DFT results

| Compound | Symmetry | Method | E$_{ads}$(H$_2$S, molecular) (MLIP energies and geometries) [eV] |
|---|---|---|---|
| Ru$_2$Ge$_3$(112) slab | P-4c2, No. 116 | PET-MAD | -1.43 |
| NbWNi$_6$(001) slab | Pmm2, No. 25 | PET-MAD | -0.95 |